Task: estimate the DFT-PBEsol result for CoAg2Cu in P2/m, no. 10.
Answer: magnetic moment 0.39 Bohr magnetons per atom

Q: What does DFT-r2SCAN give for ZrWC2 in P-6m2 (+1.2% biaxial strain in the (0001) plane)?
A: The electronic DOS in a window of about ±0.2 eV centered on the Fermi energy is 0.581 states/eV per atom, the mean magnitude of the group velocity on the Fermi surface is 2.995 10⁵ m/s, the strain energy per atom is 5.999 meV per atom and the mean biaxial stress (tension positive) is 6.943 GPa.

Q: What does DFT (LDA) give for Mo3ReS8 in Imm2, no. 44 (under uniaxial strain of +2.4% in the [100] direction) (remark: doubtful)?
A: The electronic DOS in a window of about ±0.4 eV centered on the Fermi energy is 0.257 states/eV per atom.

Q: What does PET-OMAD-S (machine-learned potential) give for W2Mo3 in R-3m (at 10 GPa)?
A: The atomic volume is 15.4 Å^3/atom.

Task: estimate the rSCAN result for Nb4SbAsP2 in Pc, no. 7 (remark: doubtful: it includes the strain energy of another functional's geometry).
Answer: formation energy from the elements -0.75 eV atom⁻¹

Task: estimate the DFT-PBE result for W2CuAl5 in P4/mmm (+1.6% biaxial strain in the (110) plane) (remark: doubtful).
Answer: lattice strain Δd/d0 of the (110) planes -0.491 %

Q: What does CHGNet 0.3.0 (machine-learned potential) give for SrFe2TiO6 in P4/mmm, no. 123?
A: The atomic volume is 11.2 Å^3/atom.

Task: estimate the PET-MAD-S 1.6 (machine-learned potential) result for ordered Sn0.0625Ge0.5625Si0.375 in P3m1, no. 156 (under uniaxial strain of +0.5% in the [0001] direction).
Answer: atomic volume 22.5 Å^3/atom